Crystal	Symmetry	Case	Theory	Remark	Surface energy [J/m2]
Nb5Pd4Au	P4/mmm, no. 123	(110) face, 7.9 Å film	LDA	doubtful: it includes the strain energy of another functional's geometry	2.6
Ag2CuInS4	I-4	(100) surface, 11.2 Å film	PET-OMAD-S (machine-learned potential)	-	0.4
Hf2WSi2	P4/mbm	(100) surface, 6.6 Å film	r²SCAN	-	2.8
Pb6Se5Te	P-3m1, no. 164	(10-10) face, 7.5 Å film	MS0	doubtful: it includes the strain energy of another functional's geometry	0.3
U2AsN2	P-3m1, no. 164	(11-20) face, 5.7 Å film	PBEsol	-	1.6
MgPb2S3	Immm, no. 71	(001) face, 12.2 Å film	r²SCAN	-	0.4
LuCuAs2	P4/nmm, no. 129	(100) face, 3.8 Å film	MACE-MPA-0 (machine-learned potential)	-	0.8
GdAuSn	P63mc, no. 186	(10-10) face, 4.0 Å film	HISS	doubtful: it includes the strain energy of another functional's geometry	1.3